Formula  Symmetry  System  Functional  Remark  Result
rhombohedral ordered Sc0.625Al0.375N  R-3m, No. 166  -  BEEF-vdW  doubtful: it includes the strain energy of another functional's geometry  E_f -1.6 eV/atom
Hf2WAl3  R-3m  -  rMS-RPBEl  -  E_f -0.3 eV/atom
orthorhombic SrO2 (strontium peroxide)  Cmcm, No. 63  [001] axis strained uniaxially by +2.25%  PET-MAD-S 1.6 (machine-learned potential)  doubtful: it relaxed to a cell whose proportions differ from the given one's by over 8%  ΔE vs. the undeformed cell 4.265 meV atom⁻¹; uniaxial stress (tension positive) 3.531 GPa
orthorhombic ordered BaMg0.5Cd0.5Pt2In  C222, No. 21  -  mBEEF  -  density of states within about 0.4 eV of the Fermi energy 0.472 states/eV per atom
rhombohedral BaSrBiTaO6  R3, No. 146  -  r2SCAN+D3(BJ)-ATM  doubtful  orientationally averaged effective hole mass (harmonic average) 0.541 mₑ
trigonal Ga2Al2P3Bi  P3m1, No. 156  -  PET-OMAD-S (machine-learned potential)  -  E_f -0.3 eV/atom
LaZnAl  Ima2  -  vdW-DF2  doubtful: it includes the strain energy of another functional's geometry  E_f -0.5 eV/atom
rhombohedral CuGaC4P3N  R3m, No. 160  -  r2SCAN  doubtful: the cell and its end members may not have kept one structure  ΔH_mix relative to CuGaC4N4 (P-43m) and CuGaC4P4 (P-43m) -28.20 meV atom⁻¹
tetragonal ordered W0.4Mo0.6  I4/mmm, No. 139  -  EAM (force field)  without LO-TO splitting  ω_max(Γ) 228 1/cm
Sc2ZnO4  R3m  at 4 GPa  r2SCAN  -  volume 12 Å³ per atom
AgAlSiS4  I-4  -0.5% biaxial strain in the (001) plane  N12  -  static εr 7
rhombohedral LaBiAl2O6  R3, No. 146  -  HSE06  without LO-TO splitting  ω_max(Γ) 761 1/cm
MnLi5  Cmmm  -  r2SCAN  not the ground state  volume 19 Å³ per atom
hexagonal Ni3Sn  P63/mmc, No. 194  -  PBEsol+DMFT  -  largest screened d-shell local moment in the paramagnetic phase 0.082 Bohr magnetons; largest instantaneous d-electron local moment 0.984 Bohr magnetons; effective mass enhancement 1.507
TiTaGe2As2  P4mm  -  PET-MAD-S 1.6 (machine-learned potential)  -  volume 17 Å³ per atom
trigonal RbHgBiF6  P312, No. 149  -  HSE06+BSE  -  Eb (lowest direct exciton) 1.994 eV; energy of the lowest optically active exciton 2.972 eV; refractive index at λ = 589 nm from the Bethe–Salpeter equation 1.793